Computed values

When the gas-phase reaction HCl + Si(OSiH3)3 → H + SiCl(OSiH3)3 (second reactant: a molecular model of an E′ centre, which is a threefold Si with an unpaired electron; surface modeled: silica) is calculated with ωB97X-D3(BJ), the H-Cl distance (reacting bond in the first reactant) is 1.28 Å and the H-Cl Mayer bond order (reacting bond in the first reactant) is 0.99.
We ran transition-state theory on r2SCAN+rVV10 on the reaction [C3H4F3S]* + MoO2Cl2 → Cl* + [C3H4F3S]MoO2Cl at a full inhibitor layer of CF3C2H4SH (bound by CF3C2H4SH + OH* → C3H4SF3* + H2O; 2.7 per nm²) on amorphous Al2O3 surface with an OH density of 7.2 nm⁻² (1.11 nm² slab cell, gas phase at 10 Pa) (remark: not checked against measurements; no saddle was found; one patch of a glass that a learned potential made; the products lie above the transition state; the slab has a lower form; with estimated vibrations) and found that its log10 of the reaction probability per collision (400 °C) is 0.0.
We ran r2SCAN on r2SCAN+rVV10 geometries on Al substituting for Hf paired with an O vacancy at the 180° domain wall on (010) in polar orthorhombic (Pca2₁) HfO2 (no sign change of the tetragonal X_2⁻ mode, polar layers in register, net charge +1, defect at fractional positions (0, 0, 0) and (-0.25, -0.25, 0.25) of the nonpolar parent, O site with CN = 3, wall area 53 Å² per defect, wall migration by the shift-inside path (O stays in its cation tetrahedron)) (remark: not checked against measurements) and found that its barrier for the same area of wall without the defect is 0.282 eV.
We ran r2SCAN-D4/SMD//B3LYP-D4 on the Si–O bond-breaking reaction between HF and the borosilicate glass model anion Si(OH)3-OB(OH)3⁻ under aqueous conditions (associative pathway, 3 additional explicit waters, etchant concentration 1 mol/L) (remark: this method missed its lab check; the change with temperature is unreliable) and found that its log10 of the Eyring rate per bond in s⁻¹ (80 °C, 1 mol/L of etchant) is 4.2.
When the gas-phase dissociation RuOBr3 → RuBr3 + O is calculated with PBE0-D3(BJ)//ωB97X-D3(BJ) (remark: not checked against measurements), the bond dissociation energy at 0 K is 4.09 eV.
When a C atom (in C14H17Ru; bonded to H, 2 C and Ru; one of 8 alike) of the adsorbed product of the step Ru(EtCp)2 → C14H17Ru* + H* (Ru(EtCp)2 dissociates at a C-H bond of an ethyl's CH3) on (2×2)-O_fcc/Ir(111) at θ_O = 0.25 (θ = 0.98 nm⁻²) is calculated with r2SCAN ΔSCF on r2SCAN+rVV10 geometries (remark: not checked against measurements; the product may have lower forms; the hole is probably overscreened in this small cell; a charge-transfer final state, so the main line may lie higher), the core-level C 1s binding-energy shift (relative to C bonded to H, 2 C and Ru in gaseous Ru(EtCp)2, 1.43, 1.43 and 2.18 Å from its heavy neighbours, after adding the adsorbate-free surface's work function) is 0.02 eV and the final-state (screening) part of the C 1s shift (relative to C bonded to H, 2 C and Ru in gaseous Ru(EtCp)2, 1.43, 1.43 and 2.18 Å from its heavy neighbours, after adding the adsorbate-free surface's work function) is -1.27 eV.
When gaseous InCl(OtBu) (name: (tert-butoxo)chloroindium) is calculated with B2GP-PLYP-D3(BJ)//ωB97X-D3(BJ) (remark: not checked against measurements), the vertical ionization energy is 8.24 eV, the vertical electron affinity is 2.30 eV, the adiabatic electron affinity is 2.98 eV and the anion vertical detachment energy is 3.52 eV.
When H2S on bare C-type (bixbyite) Y2O3(111) (coverage 0.52 per nm², reacted: split into SH (on Y) and H (on O), 1 S-H bond opened) is calculated with ωB97M-V//r2SCAN+rVV10 (remark: not checked against measurements; other products may be lower), the reactive adsorption energy from the gas (negative if exothermic) is -2.86 eV.
When Na on the Ga site in zinc blende gallium arsenide (charge -2, atom: As with 3 Ga at 2.39 Å and 1 Na at 2.60 Å, 2.6 Å from the defect) is calculated with DFT-r2SCAN, the Bader charge of As (ground state) is -0.79 e and the change in the Bader charge of As (from the perfect crystal) is -0.12 e.
When 3-hexyne adsorbed on Ru(0001), with a quarter layer of O in hcp hollows (2×2) (molecular adsorbate, areal density 0.99 nm⁻²) is calculated with r2SCAN+rVV10, the net Bader charge on the adsorbate is -0.30 e and the work function change on adsorption is -1.13 eV.
We ran DLPNO-CCSD(T)/CBS//B3LYP-D4 plus ωB97M-V/SMD solvation on NH2OH + SiH(SiH3)3 → SiH(ONH2)(SiH3)2 + SiH4 (in water) (pure water as a continuum only, non-dissociated solutes at 1 mol/L) (remark: checked against only a few measurements) and found that its Gibbs energy of reaction at 25 °C is -47.8 kJ/mol.
We ran DFT-HSE06 on Al on Zr's site next to a vacancy of O in monoclinic ZrO2 (P21/c) (in its lowest form at each charge) (remark: not checked against measurements) and found that its relaxation volume (charge -1, Fermi level at the valence band top) is -4.8 Å³, its relaxation volume (charge -1, Fermi level at the conduction band bottom) is -4.2 Å³, its slope of the formation energy with tensile biaxial strain in the (001) plane (charge -1, Fermi level at the valence band top) is 103 meV/% and its slope of the formation energy with tensile strain under uniaxial stress along [100] (charge -1, Fermi level at the valence band top) is -15 meV/%.
We ran RPBE on F at the coincidence interface of Ir(111) with bcc Ta(110) (one solute atom per 0.77 nm², matched at 6:5 surface cells, rotated by 19.5°, Ta strained by 0.8% and -1.3%) (remark: not checked against measurements; an idealized interface, with no sites tried inside the Ta) and found that its segregation energy from a substitutional site in bulk Ir (negative if bound) (most stable site) is -3.01 eV.
We ran scalar-relativistic LDA on the chromium–lutetium neutral-atom pair in isolation (energy: CM frame, scattering: classical, potential: repulsive part, state: lowest found) (remark: not checked against measurements) and found that its momentum-transfer cross section (at 100 eV) is 3.81 Å², its momentum-transfer cross section (at 300 eV) is 2.50 Å², its momentum-transfer cross section (at 1000 eV) is 1.46 Å² and its momentum-transfer cross section (at 3000 eV) is 0.797 Å².
We ran RPBE ΔSCF on r2SCAN+rVV10 geometries on a C atom (in C3H10NSi; bonded to 3 H and Si, and to Ta of the surface) of reacted SiMe3(NHSiMe3) (split into C3H10NSi (on Ta) and C3H9Si (on Ta)) on TaN(100) (cubic, clean, distorted) (θ = 0.65 nm⁻²) (remark: not checked against measurements; the thin slab distorts; the surface is metastable, as it has a lower form; the slab is probably too thin, so it may be 0.4 eV off; other products may be lower) and found that its core-level C 1s binding-energy shift (relative to C bonded to 3 H and Si in gaseous SiMe3(NHSiMe3), after adding the adsorbate-free surface's work function) is -1.58 eV.
When the gas-phase dissociation dmamp → (CH3)2NCH2C(CH3)2 + O (parent molecule: 1-dimethylamino-2-methyl-2-propoxyl radical) is calculated with r2SCAN-D4//ωB97X-D3(BJ) (remark: not checked against measurements), the bond dissociation energy at 0 K is 4.08 eV.
We ran r2SCAN with spin–orbit coupling + Boltzmann transport with a constant relaxation time on LuPd2Si2 (I4/mmm, No. 139) (r2SCAN-optimized geometry) (remark: the same calculation in r2SCAN missed its lab check on Hall coefficients for a constant mean free path) and found that its ordinary weak-field Hall coefficient at 295 K (negative if electron-like) (field along a) is 0.919 ×10⁻¹⁰ m³/C, its ordinary weak-field Hall coefficient at 295 K (negative if electron-like) (field along c) is -0.851 ×10⁻¹⁰ m³/C and its ordinary weak-field Hall coefficient at 295 K (negative if electron-like) (averaged over directions) is 0.329 ×10⁻¹⁰ m³/C.
When a vacancy of Zr in HfZrO4 (Pc) (polar orthorhombic phase, Hf and Zr in alternate (001) planes, charge -4) is calculated with DFT-r2SCAN, the Bader charge of Hf (mean over 2 atoms 3.4 Å from the defect's centre) is 2.63 e, the Bader charge of Zr (mean over 2 atoms 3.5 Å from the defect's centre) is 2.65 e, the Bader charge of O (mean over 2 atoms 3.5 Å from the defect's centre) is -1.33 e and the Bader charge of Zr (one atom 3.7 Å from the defect's centre) is 2.62 e.
We ran HSE06 on r2SCAN geometries on an H atom (neighbours Ga at 1.79 Å (which has 4 O); nearest O at 1.94 and 2.21 Å) at interstitial H (charge 0; as H on metal; nearest metals Ga at 1.8 Å, Ga at 2.5 Å, Ga at 2.5 Å, Ga at 2.8 Å and Ga at 3.0 Å) in Ga2O3 in the amorphous phase (remark: a learned potential made the glass; this form is never the stable one in HSE06) and found that its isotropic ¹H hyperfine coupling is 932 MHz, its principal ¹H hyperfine value (smallest in size) is 923 MHz, its principal ¹H hyperfine value (middle in size) is 932 MHz and its principal ¹H hyperfine value (largest in size) is 942 MHz.
We ran PBEsol on HSE06 geometries on W on In's site next to a vacancy of In in InGaZnO4 (P2/m) (Ga and Zn ordered in rows, charge +1, spin 1/2, on the In site with 6 O at a mean 2.19 Å and the In site with 6 O at a mean 2.19 Å, about C1 symmetry, nucleus: Ga with 5 O at 1.87 to 2.16 Å, 4.78 Å from the atom with the most spin) and found that its quadrupole coupling eQVzz/h of ⁶⁹Ga is 6.84 MHz and its net spin on the atom (in its Voronoi cell) is -0.001 electrons.
We ran rev-vdW-DF2 on adsorbed SiH3 on the Ni/Si-terminated (111) surface of NiSi at a cyclopentadienyl precoverage of 1.9 nm⁻² (simulation cell of 1.54 nm² in the surface plane) and found that its shortest bond from adsorbate Si to surface Si is 2.36 Å and its Si-H bond length within the adsorbate is 1.50 Å.
When Al-substituted InGaZnO4 (R3m, 25% of the Zn sublattice, 3.1×10²¹ cm⁻³) (ordered uncharged dopants in a crystal with separate gallium and zinc layers, r2SCAN-optimized lattice of the undoped material, spin-orbit effects ignored) is calculated with LAK on r2SCAN geometries (remark: not checked against measurements; the valence band edge is ill-defined), the shift on doping of the lowest level into which the valence band edge splits is -0.859 eV, the spectral weight of the lowest level into which the valence band edge splits is 14 %, the shift on doping of the second-lowest level into which the valence band edge splits is -0.387 eV and the spectral weight of the second-lowest level into which the valence band edge splits is 49 %.
When gaseous TiCl3(OSiMe3) (name: trichloro(trimethylsiloxo)titanium) is calculated with ωB97X-D3(BJ), the Hirshfeld charge on the Ti atom is 0.49 e, the Hirshfeld charge on each Cl atom is -0.14 e and the Hirshfeld charge on the trimethylsiloxo ligand is -0.05 e.
We ran optB88-vdW//rev-vdW-DF2 on the bond-breaking step that turns adsorbed CH3CH2CH2 into adsorbed CH3CHCH2 plus hydrogen adatom on Al/Ir-terminated IrAl(110) (remark: the same calculation in rev-vdW-DF2 missed its lab check) and found that its activation barrier from the adsorbed reactant is 0.66 eV.
We ran DFT-r2SCAN on W on the Ni site in nickel disilicide (Fm-3m, No. 225) (remark: not checked against measurements) and found that its isotropic principal value of the elastic dipole (positive if it expands the crystal) is 9.0 eV.
We ran ωB97M(2)//PBE0-D3(BJ) on the gas-phase reaction TaCl4(NEt2) → TaHCl4 + EtN=CHMe (remark: not checked against measurements; the saddle lies below the separated products) and found that its activation enthalpy at 298 K (one step) is 176.2 kJ/mol.
We ran r2SCAN ΔSCF on r2SCAN+rVV10 geometries on a surface Mo atom (bonded to 2 O and 10 Mo, and to O of the adsorbate; 1.1 Å below the adsorbate-free surface's top heavy atom) beside intact adsorbed CF3COOH on Mo(110), with half a layer of O in threefold hollows (2×1) (coverage 0.89 per nm²) (remark: its lab check passed, but had no case like this; at best metastable, as a reacted form is lower) and found that its core-level Mo 3d5/2 binding energy (from the Fermi level, calibrated to one measured line) is 228.38 eV, its core-level Mo 3d5/2 binding-energy shift (relative to the substrate's own line) is 0.49 eV, its initial-state part of the Mo 3d5/2 shift (relative to the substrate's own line) is 0.55 eV and its final-state (screening) part of the Mo 3d5/2 shift (relative to the substrate's own line) is -0.06 eV.
When sphalerite-structure AlN:B (12.5 at.% of cations) (zero pressure, one Al42B6N48 SQS) is calculated with DFT-r2SCAN (remark: not checked against measurements), the energy relative to the wurtzite phase is 39.8 meV per formula unit.
We ran rev-vdW-DF2//r2SCAN+rVV10 on HCOOH on the 2×1 reconstructed Si(100) surface terminated by one Cl per dimer atom (molecular adsorbate, areal density 0.85 nm⁻²) (remark: not checked against measurements; at best metastable, as a reacted form is lower in r2SCAN+rVV10) and found that its adsorption energy (negative if bound) is -0.18 eV.
We ran scalar-relativistic CCSD(T) on the manganese–yttrium neutral-atom pair in isolation (lowest-energy electronic solution found, vs. two non-interacting atoms) (remark: not checked against measurements) and found that its interaction energy (1.5 Å apart) is 8.834 eV and its interaction energy (2.2 Å apart) is 0.681 eV.
We ran scalar-relativistic ωB97M-V on an isolated pair of neutral S and Re atoms (lowest electronic state found, spin-unrestricted) (remark: unlike r2SCAN's) and found that its net number of unpaired spins (2 Å apart) is 3.
When Ru hopping between interstitial positions in Ti2AlN (P6_3/mmc, No. 194) is calculated with optB86b-vdW on r2SCAN geometries (remark: not checked against measurements), the migration barrier (within the (001) plane) is 0.40 eV, the upper bound on the migration barrier (in all three dimensions) is 7.03 eV and the solution energy at the highest saddle (against bulk Ru) is 2.01 eV.